Simulation summary

r²SCAN predicts that IrCuZn3 [#65] has a magnetization M of 0.00 μB per atom.

r2SCAN+rVV10 predicts that BiGaTiS5 [#12] has a density of 4.40 g/cm^3, an energy above the lowest-energy combination of other phases of 95 meV per atom, a cohesive energy of the solid of 4.10 eV per atom and a density of states at the Fermi level of 0.11 per eV per atom.

r2SCAN+rVV10 predicts that Zn2Al2PN5 [#9] has an atomic volume of 10.3 Å³/atom.

r²SCAN predicts that ZnGeC [#1] has a density of 5.06 g/cm^3 and an energy above the lowest-energy combination of other phases of 55 meV per atom.

r2SCAN+rVV10 predicts that Ru2P2Se [#12] has a maximum local magnetic moment of 0.25 Bohr magnetons, a μ0M of 0.01 T and an absolute spin polarisation at the Fermi level of 11 %.

HSE predicts that SrLaCrTcO6 [#4] has an atomic volume of 12.0 Å³/atom.

r2SCAN+U predicts that GeVO4 [P-1] has a maximum local magnetic moment of 0.79 Bohr magnetons, a μ0M of 0.00 T and an energy of the lowest non-ferromagnetic order relative to the ferromagnetic state of -3 meV per magnetic atom.

r2SCAN+rVV10 predicts that Ag2TaSbO6 [#146] has an E_form of -1.67 eV per atom.

r²SCAN gives NbSnSb [#69] an E_form of -0.20 eV per atom.

Experiment gives MnO2 (pyrolusite, P42/mnm) a density of 5 g/cm³ (specific gravity). Experiment gives MnO2 (β, P42/mnm) a band gap of 0.26 eV. HSE predicts that MnO2 [Fd-3m] has a theoretical Eg (direct) of 3.70 eV and a density of 4.49 g/cm^3.

HSE predicts that Han purple [#142] has a theoretical bandgap energy of 4.25 eV.

HSE predicts that AlAsF6 [#148] has a theoretical Eg (direct) of 6.48 eV.

r2SCAN+U predicts that Ca4Ni3CoSi8O24 [P2] has an atomic volume of 11.0 Å³/atom.

r2SCAN+U gives CaVHSiO4 [C2/c] a magnetization M of 0.00 μB per atom.

HSE predicts that SrCuO2 [P42/mmc] has an atomic volume of 13.7 Å³/atom.

r2SCAN+rVV10 gives Bi2TeSe5 [#11] an atomic volume of 29.2 Å³/atom.

r²SCAN predicts that GaHfN2 [#156] has a density of 9.95 g/cm^3, an energy above the lowest-energy combination of other phases of 65 meV per atom, a cohesive energy of the solid of 5.94 eV per atom and a density of states at the Fermi level of 0.16 per eV per atom.

r²SCAN gives the (100) Mg3VCoNi surface [#216] a specific surface energy of 1.60 J/m².

r2SCAN+U predicts that MnSnVO6 [P2/c] (remark: the magnetic order is undecided) has a magnetization M of 0.44 μB per atom.

r2SCAN+rVV10 gives NiCoMoS4 [#5] a density of 5.20 g/cm^3, an energy above the lowest-energy combination of other phases of 40 meV per atom, a cohesive energy of the solid of 4.71 eV per atom and a density of states at the Fermi level of 0.31 per eV per atom.

r2SCAN+U+rVV10 predicts that CoWO3(SeO4) [P21] has an atomic volume of 12.9 Å³/atom.

r²SCAN gives Ca3N2 [P63/mmc] a bulk modulus K of 72 GPa.

r2SCAN+U predicts that CoSnO3 [P63mc] (remark: the magnetic order is undecided) has a maximum local magnetic moment of 2.52 Bohr magnetons and a μ0M of 0.00 T.

r2SCAN+rVV10 gives Ti4Te5 [#12] (remark: the magnetic order is undecided) a maximum local magnetic moment of 1.29 Bohr magnetons, a μ0M of 0.21 T, an absolute spin polarisation at the Fermi level of 77 % and an energy of the lowest non-ferromagnetic order relative to the ferromagnetic state of -7 meV per magnetic atom.